First-principles data

When InGa4Al3As8 (R3m) is calculated with PBEsol, the calculated direct band gap is 0.321 eV. When InGaAl3N5 (Imm2) is calculated with PBEsol (remark: without LO-TO splitting), the highest phonon wavenumber at q = 0 (without LO–TO splitting) is 784 cm-1. When Ba2YAu5S6 (C2/m) is calculated with r2SCAN, the lowest zone-center optical phonon frequency (negative if imaginary) is 18.48 cm-1. We ran r2SCAN on Ac4N2Te3 (C2/m) and found that its bulk modulus B0 is 40 GPa. We ran MACE-MPA-0 (machine-learned potential) on Cd9InSb2 (P-3m1) and found that its elastic stiffness coefficient c44 is 12.36 GPa and its Poisson's ratio νH in the Hill approximation is 0.430. We ran r2SCAN-L on HfTi3Ga2 (P-3m1) and found that its density of states within about 0.2 eV of the Fermi energy is 1.053 states/eV per atom. We ran SevenNet-l3i5 (machine-learned potential) on B5N4P (I-4m2) (remark: doubtful: it relaxed to a cell whose proportions differ from the given one's by over 8%; without LO-TO splitting) and found that its highest phonon wavenumber at q = 0 (without LO–TO splitting) is 1143 cm-1. When Zr2GaN (R-3m) (lattice parameters set to Ti2GaN values) is calculated with PBEsol, the lowest zone-center optical phonon frequency (negative if imaginary) is 170.0 cm-1. We ran r2SCAN on HgInBiSe (R3m) and found that its calculated bandgap is 0.0 eV. We ran PBEsol+U on NdFeSi3 (I4mm) and found that its density of states within about 0.2 eV of the Fermi energy is 1.246 states/eV per atom, its spin polarisation of the electronic states near the Fermi level is 64.37 % and its maximum spin magnetic moment on a single atom is 3.108 Bohr magnetons. We ran vdW-DF3-opt1 on BaSrGe4As4 (P2/m) and found that its lowest zone-center optical phonon frequency (negative if imaginary) is 30.86 cm-1. We ran PBEsol on Cu3Au-type TiIr3 and found that its lattice parameter along the a axis is 3.834 Å, its ρ is 18.39 g/cm3, its mean distance to the closest neighbouring atom is 2.711 Å and its Ir–neighbour distance averaged over the 12 closest atoms is 2.711 Å. Experimentally, it has a = 3.847 Å (L1_2). When CdCo3O4 (R-3m) is calculated with r2SCAN (remark: not the ground state), the formation energy is -1.0 eV per atom. We ran CHGNet 0.3.0 (machine-learned potential) on SrNiSi (P4/nmm) (remark: doubtful: it relaxed to a cell whose proportions differ from the given one's by over 8%) and found that its lowest zone-center optical phonon frequency (negative if imaginary) is -102.3 cm-1. We ran PBEsol on Cd3STeSe (Cm) and found that its bulk modulus B0 is 50 GPa. We ran rVV10 on As4Se5 (P2_1/m) and found that its mean atomic volume is 28 Å³/atom. When ZrAuAl (F-43m) is calculated with rSCAN, the mean atomic volume is 21 Å³/atom. We ran r2SCAN on EuSb2O4I (P4/mmm) and found that its lowest zone-center optical phonon frequency (negative if imaginary) is 52.71 cm-1. We ran HSE06 on ZnRh2Ga (Fm-3m) (remark: without LO-TO splitting) and found that its highest phonon wavenumber at q = 0 (without LO–TO splitting) is 220 cm-1. We ran mBEEF on Ta5Nb3Pt4 (I4mm) and found that its calculated bandgap is 0.0 eV. We ran HSE06 on PtPdPb4 (P4/mmm) and found that its mean atomic volume is 26 Å³/atom. When KNaO (P4/nmm) is calculated with r2SCAN+D3(BJ)-ATM, the mean atomic volume is 16 Å³/atom. We ran rVV10 on MoOBr2I2 (C2/m) (remark: without LO-TO splitting) and found that its highest phonon wavenumber at q = 0 (without LO–TO splitting) is 436 cm-1. We ran PBEsol on Rb2K2Au4SeS3 (Imm2) and found that its formation energy is -0.7 eV per atom.